Computed values

Formula	Space group	Case	Theory	Result
cubic CaYAuSn	F-43m	-	HSE06	formation energy -0.8 eV/atom
rhombohedral Cd5Zn3Se6Te2	R3m	neutral native tellurium interstitial (Te_{i}), 48-atom cell, chemical potentials of the pure elements	HSE06	formation energy 1.7 eV
monoclinic CsRb2LaF6(010) surface	C2/m	7.0 Å thin film	r2SCAN+SOC	ionization energy 6.8 eV
PdNiGeSi	Pmc21	(010) surface, 11.8 Å film	PBEsol	density of states within about 0.2 eV of the Fermi level 0.472 states/eV per atom